First-principles data

CsRbCuAs (Ama2) by r2SCAN+rVV10 -> abs(CQ) for Rb 10.2 MHz, highest zero-field quadrupole resonance frequency of the Rb nuclei 5.15 MHz, electric field gradient Vzz at Cu -9.36 ×10²¹ V/m², Cu quadrupolar asymmetry parameter ηQ 0.10, abs(CQ) for Cu 49.8 MHz, highest zero-field quadrupole resonance frequency of the Cu nuclei 24.9 MHz
CuIn₂ (C2/c) by DFT-r2SCAN -> abs(CQ) for In 96.3 MHz, highest zero-field quadrupole resonance frequency of the In nuclei 16.0 MHz
Cs2Sr(CO3)2 (R-3m) by DFT-r2SCAN -> abs(CQ) for O 7.63 MHz, highest zero-field quadrupole resonance frequency of the O nuclei 2.02 MHz
Mg₂RuRhAs₂ (Ibam) by DFT-r2SCAN -> abs(CQ) for Ru 37.2 MHz, highest zero-field quadrupole resonance frequency of the Ru nuclei 11.1 MHz, electric field gradient Vzz at Rh 3.21 ×10²¹ V/m², Rh quadrupolar asymmetry parameter ηQ 0.47, electric field gradient Vzz at As -12.2 ×10²¹ V/m², As quadrupolar asymmetry parameter ηQ 0.10
Ca₂InBiN (P4/mmm) by DFT-r2SCAN -> abs(CQ) for In 293 MHz, highest zero-field quadrupole resonance frequency of the In nuclei 48.8 MHz, electric field gradient Vzz at Bi -39.2 ×10²¹ V/m², Bi quadrupolar asymmetry parameter ηQ 0.00, abs(CQ) for Bi 400 MHz, highest zero-field quadrupole resonance frequency of the Bi nuclei 66.7 MHz
ScVAu4 (P4/mmm) by DFT-r2SCAN -> abs(CQ) for V 1.54 MHz, highest zero-field quadrupole resonance frequency of the V nuclei 0.327 MHz
Sr₂LaCu₂GaO₇ (Ima2) by DFT-r2SCAN -> abs(CQ) for La 60.3 MHz, highest zero-field quadrupole resonance frequency of the La nuclei 12.9 MHz, electric field gradient Vzz at Cu -8.55 ×10²¹ V/m², Cu quadrupolar asymmetry parameter ηQ 0.04, abs(CQ) for Cu 45.5 MHz, highest zero-field quadrupole resonance frequency of the Cu nuclei 22.8 MHz
CaMg₁₄CoO₁₆ (Pmmm) by r2SCAN+U -> abs(CQ) for Co 105 MHz, highest zero-field quadrupole resonance frequency of the Co nuclei 21.8 MHz
Na₂ZnPt₂O₆ (C2/m) by DFT-r2SCAN -> abs(CQ) for Zn 13.6 MHz, highest zero-field quadrupole resonance frequency of the Zn nuclei 3.77 MHz
C4H5O4NS (P-1) by r2SCAN+rVV10 -> abs(CQ) for S 11.5 MHz, highest zero-field quadrupole resonance frequency of the S nuclei 6.61 MHz
Cu₂AsTe₄ (P4̄2m) by r2SCAN+rVV10 -> abs(CQ) for As 19.4 MHz, highest zero-field quadrupole resonance frequency of the As nuclei 9.69 MHz, electric field gradient Vzz at Te 58.2 ×10²¹ V/m², Te quadrupolar asymmetry parameter ηQ 0.01
GdI₂Cl (C2/m) by r2SCAN+rVV10 -> abs(CQ) for I 238 MHz, highest zero-field quadrupole resonance frequency of the I nuclei 71.4 MHz, electric field gradient Vzz at Cl -3.69 ×10²¹ V/m², Cl quadrupolar asymmetry parameter ηQ 0.53, abs(CQ) for Cl 7.29 MHz, highest zero-field quadrupole resonance frequency of the Cl nuclei 3.81 MHz
BaCu₂MnCl₈ (C2/m) by r2SCAN+U+rVV10 -> abs(CQ) for Cu 71.8 MHz, highest zero-field quadrupole resonance frequency of the Cu nuclei 40.4 MHz, electric field gradient Vzz at Mn -1.46 ×10²¹ V/m², Mn quadrupolar asymmetry parameter ηQ 0.47, abs(CQ) for Mn 11.6 MHz, highest zero-field quadrupole resonance frequency of the Mn nuclei 3.36 MHz
ScMgB (P-3m1) by DFT-r2SCAN -> abs(CQ) for Mg 3.57 MHz, highest zero-field quadrupole resonance frequency of the Mg nuclei 1.07 MHz, electric field gradient Vzz at B 0.21 ×10²¹ V/m², B quadrupolar asymmetry parameter ηQ 0.00, abs(CQ) for B 0.205 MHz, highest zero-field quadrupole resonance frequency of the B nuclei 0.102 MHz
La₂Rh₃CuGe₄ (P4̄m2) by DFT-r2SCAN -> abs(CQ) for Cu 11.2 MHz, highest zero-field quadrupole resonance frequency of the Cu nuclei 5.61 MHz
MgAuZnGa (R3m) by DFT-r2SCAN -> abs(CQ) for Zn 1.07 MHz, highest zero-field quadrupole resonance frequency of the Zn nuclei 0.322 MHz, electric field gradient Vzz at Ga 6.70 ×10²¹ V/m², Ga quadrupolar asymmetry parameter ηQ 0.00, abs(CQ) for Ga 27.7 MHz, highest zero-field quadrupole resonance frequency of the Ga nuclei 13.9 MHz
Tl₂PbCuF₆ (P1̄) by r2SCAN+U -> abs(CQ) for Cu 125 MHz, highest zero-field quadrupole resonance frequency of the Cu nuclei 62.7 MHz
ScMgBi₂ (R3m) by r2SCAN+rVV10 -> abs(CQ) for Mg 2.87 MHz, highest zero-field quadrupole resonance frequency of the Mg nuclei 0.861 MHz
Sr(OH)Br (C2/m) by DFT-r2SCAN -> abs(CQ) for O 8.11 MHz, highest zero-field quadrupole resonance frequency of the O nuclei 2.43 MHz, electric field gradient Vzz at H 4.53 ×10²¹ V/m², H quadrupolar asymmetry parameter ηQ 0.00, abs(CQ) for H 0.313 MHz, highest zero-field quadrupole resonance frequency of the H nuclei 0.235 MHz
ScMg₂Ir (Cmcm) by DFT-r2SCAN -> abs(CQ) for Mg 8.63 MHz, highest zero-field quadrupole resonance frequency of the Mg nuclei 2.32 MHz
Ba₂PdGa₇ (P4̄m2) by DFT-r2SCAN -> abs(CQ) for Pd 60.5 MHz, highest zero-field quadrupole resonance frequency of the Pd nuclei 18.2 MHz
Al₂VF₉ (P3̄m1) by r2SCAN+U -> abs(CQ) for V 10.6 MHz, highest zero-field quadrupole resonance frequency of the V nuclei 2.26 MHz
C₆H₆IKO₄S (P2₁/c) by r2SCAN+rVV10 -> abs(CQ) for S 0.692 MHz, highest zero-field quadrupole resonance frequency of the S nuclei 0.394 MHz, electric field gradient Vzz at I 112 ×10²¹ V/m², I quadrupolar asymmetry parameter ηQ 0.18, abs(CQ) for I 1871 MHz, highest zero-field quadrupole resonance frequency of the I nuclei 558 MHz
CuGaGe₁₃Si₁₇ (Pm) by DFT-r2SCAN -> abs(CQ) for Ga 39.5 MHz, highest zero-field quadrupole resonance frequency of the Ga nuclei 22.1 MHz